Calculated properties

At the r2SCAN+rVV10 level, the (001) surface of matlockite (PbClF) (P4/nmm) shows a surface energy of 0.28 J/m².